Calculated properties

LaScHfPt2 (space group F222) / r2SCAN / unit-cell edge length a: 6.460 Å / lattice constant b: 6.463 Å / cell length c: 10.97 Å / ρ: 10.91 g/cm³ / average distance from each atom to its closest neighbor: 2.839 Å / average nearest-neighbor distance around Hf (CN = 4): 2.684 Å
La2PoH4 (space group R-3m), I substituting for Po, 1 in 4 / PET-MAD-S 1.6 (machine-learned potential) / ΔE_sub: -0.3 eV
ordered LuCuCoAs1.5P0.5 (space group C2) / PBEsol / calculated energy band gap: 0.0 eV
BaPd2Cd (space group Pmmn) / HSE06 / calculated energy band gap: 0.0 eV